Computed values

At the DFT-r2SCAN level, HgPb4S3Se2 [I4/mmm] shows an atomic volume of 27.3 Å3/atom.
At the optB88-vdW level, Ni5Ba6O15 [R32] shows a net spin moment of 0.08 μB per atom.